Simulation summary

According to r2SCAN+rVV10, RuO2(101) (P4_2/mnm) grown on SrNb2O6(101) (P2_1/c) has a shortest distance across of 1.95 Å and an interface dipole of -0.0689 eV.

At the r2SCAN+rVV10 level, Al(100) (Fm-3m) grown on TaP(103) (I4_1md), fit 3 shows a work of separation of 2.13 J/m², a shortest distance across of 2.39 Å and a contact potential of -0.699 eV.